Simulation summary

Li2Ti3Pt2AuAl3 (space group Imm2, orthorhombic); B3LYP; calculated band gap 1.78 eV
ZrNb7 (space group P4/mmm, tetragonal), (201)-oriented surface; r2SCAN; γ_surf 2.07 J/m²
Cu4Hg2Zn (space group R-3, rhombohedral); r2SCAN; ρ_calc 11.65 g/cm³; E_compound − E_competing phases 136 meV/atom; cohesive energy 2.48 eV atom⁻¹; electronic DOS g(EF) 0.33 per eV per atom
Fe5Co3 (space group Im-3m, cubic); r2SCAN; bulk elastic modulus 206 GPa
NaNbO2 (space group R3m, rhombohedral); HSE06; calculated direct gap Eg^dir 2.48 eV; calculated band gap with SOC 2.25 eV
Sb4SeS6 (space group P2, monoclinic); HSE06, on the structure from r²SCAN+rVV10; ion-clamped dielectric constant from the HSE06 hybrid functional 8.47
MgSc2S3 (space group Immm, orthorhombic), (010)-oriented surface; r²SCAN+rVV10; work function φ 2.51 eV
Y4C3 (space group I-43d, cubic); HSE06; calculated direct gap Eg^dir 1.15 eV; ρ_calc 5.35 g/cm³; E_compound − E_competing phases 61 meV/atom